crystal, case, method, remark, segregation energy relative to a substitutional site in bulk HfO2 (negative = favorable segregation) [eV]
Zr substituting for Hf at the (011) twin boundary in monoclinic HfO2, "substituting for Hf 2.2 Å from the boundary plane, charge 0, one solute atom per 1.13 nm²", DFT-r2SCAN, not checked against measurements, -0.08